Calculated properties

Within a search for surface states (r2SCAN), Cu2MgSnTe4 (I-42m) (remark: a narrow gap among heavy atoms, without spin-orbit coupling) is found to have a calculated reach of empty surface states into the gap of 0.00 eV, a calculated reach of filled surface states into the gap of 0.00 eV and a calculated part of the gap that surface states fill of 0.00 eV.